Crystal  Symmetry  Case  Functional  Remark  Result
gaseous C(OH)2  -  name: dihydroxocarbon  binary-encounter-Bethe (BEB) theory on G0W0 levels//ωB97X-D3(BJ)  not checked against measurements  electron-impact TICS at 70 eV 5.62 Å²; electron-impact TICS at 100 eV 5.73 Å²; electron-impact TICS at 200 eV 4.88 Å²; electron-impact TICS at 500 eV 3.03 Å²; electron-impact TICS at 1000 eV 1.88 Å²
monoclinic (P21/c) HfO2 with La on 6.25% of the cation sites and compensating vacancies on 1.56% of the O sites  -  clamped to the polar phase's (111) plane at +3% biaxial strain, in its own lowest orientation, one quasi-random Hf30La2O63 cell  HSE06 on r2SCAN+rVV10 geometries  not checked against measurements  total energy relative to the ferroelectric orthorhombic (Pca2_1) film -28.7 meV per formula unit
adsorbed CH$_3$I on Si–Ti-terminated C54-TiSi$_2$(131) (lattice constants ordered a < b < c)  -  -  detailed balance with unit sticking on optB88-vdW//rev-vdW-DF2  the same calculation in rev-vdW-DF2 missed its lab check on binding energies  log₁₀ of the desorption rate coefficient in s⁻¹ at 200 °C 3.8; log₁₀ of the desorption rate coefficient in s⁻¹ at 300 °C 5.7; log₁₀ of the desorption rate coefficient in s⁻¹ at 400 °C 7.1
amorphous oxide with a metal composition of In:Ga:Zn = 5:1:6  -  Ga atom (bonded to 4 O; 3.09 Å from the defect) at interstitial H (charge -1; as H on metal; nearest metals Zn at 1.6 Å, In at 2.6 Å, Zn at 2.7 Å, Ga at 3.1 Å and Zn at 3.1 Å)  HSE06 on r2SCAN geometries  such values missed their lab check; a learned potential made the glass; usually not the lowest form at this charge; includes a lasting rearrangement of the glass  ⁷¹Ga C_Q 6.6 MHz
SiH$_2$Cl$_2$* on Mo$_3$Si(110) (Si-terminated) with 5.9 I per nm² pre-adsorbed  -  1.35 nm² cell  RPBE//rev-vdW-DF2  the same calculation in rev-vdW-DF2 missed its lab check on clean surfaces; an adsorbed state may be short-lived  energy of adsorption (negative = exothermic) 0.14 eV
monoclinic HfO$_2$  -  substitutional P impurity at the O site ($\mathrm{P_{O}}$), threefold O site, charge -1, P relaxed off the site, no free-carrier scattering, averaged over directions  r2SCAN + T-matrix and Boltzmann transport  this method missed its lab check on dopants that give free carriers; the defect's scattering is probably a little low; the host's anharmonic force constants fit less well than usual  κ$_{ph}$ (T = 300 K, n$_{def}$ = 1 × 10¹⁷ cm⁻³) 13.0 W/m-K; lattice thermal conductivity at 300 K for a defect concentration of 1 × 10¹⁸ cm⁻³ 13.0 W/m-K; lattice thermal conductivity at 300 K for a defect concentration of 1 × 10¹⁹ cm⁻³ 12.6 W/m-K; lattice thermal conductivity at 300 K for a defect concentration of 1 × 10²⁰ cm⁻³ 10.1 W/m-K; lattice thermal conductivity κ$_L$ (300 K, 1e21 defects/cm³) 5.17 W/m-K
initially clean Cu(111) surface with Br at a coverage of 4.6 × 10¹⁴ cm⁻²  -  recoil ejection of CuBr from the surface, kick along the outward normal to the group CuBr as a whole with ligands that it shared with its neighbours, which has 9 Cu-Cu and 2 Br-Cu bonds to the surface and whose Cu lies 2.02 Å below the highest atom, 0.66 nm² cell at 0 K, one trajectory after a recoil of 5.127 eV  r2SCAN molecular dynamics  -  change in potential energy ΔU at t = 234.66 fs 4.14 eV; change in potential energy ΔU at t = 342.28 fs 4.34 eV
amorphous In-Ga-Zn oxide (In:Ga:Zn = 2:3:1)  -  In atom (bonded to 5 O at 2.09 to 2.23 Å), defect-free, quenched sample 7  r2SCAN with semicore states  such values missed their lab check, which had only other elements; a learned potential made the glass  C_Q(¹¹⁵In) 315 MHz
non-crystalline Ga-Zn oxide of metal composition Ga:Zn = 2:1  -  O atom (bonded to 2 Ga and 1 Zn; 2.87 Å from the defect) at interstitial H (charge +1; as a hydroxyl; nearest metals Ga at 2.4 Å, Zn at 2.5 Å, Zn at 2.6 Å, Ga at 2.8 Å and Ga at 3.1 Å)  r2SCAN  not checked against measurements; a learned potential made the glass; without the cell's charged background, about 0.2 eV higher per unit of positive charge; with the core hole its sign may differ  initial-state chemical shift of the O 1s binding energy from its mean in the defect-free film 0.31 eV; initial-state chemical shift of the O 1s XPS binding energy from the same atom's defect-free value 0.20 eV
non-crystalline In-Ga oxide of metal composition In:Ga = 1:2  -  Ga atom (bonded to 4 O; 3.54 Å from the defect) at an O vacancy with one H 2.7 Å away (charge -1; as H on metal; the missing O was bonded to 1 In and 2 Ga; the metals nearest to the vacant site are Ga at 0.8 Å, In at 2.3 Å, Ga at 2.8 Å, Ga at 3.2 Å and Ga at 3.5 Å)  HSE06 on r2SCAN geometries  such values missed their lab check; a learned potential made the glass; metals trap two of the electrons, and in HSE06 such forms are almost never as stable as charge +1  ⁷¹Ga C_Q 27.7 MHz
HfZrO$_4$  Pc  substitutional Sb impurity at the Hf site ($\mathrm{Sb_{Hf}}$), net spin 1 μB at charge -2 and 0 μB at charge -3, in a metastable form at charge -2  r2SCAN  one charge is never the lowest (negative U); the same atoms are lower as another defect; the host also self-traps holes; such values missed their lab check  FWHM at 0 K of the luminescence from hole capture by a centre of charge -3 0.41 eV
periodic stack of TiO$_2$ and GeO$_2$ (101) layers sharing one rutile lattice  -  3 and 1 cation planes in turn, stress-free, space group P21/c  HSE06 on r2SCAN+rVV10 geometries  not checked against measurements  theoretical band gap 3.55 eV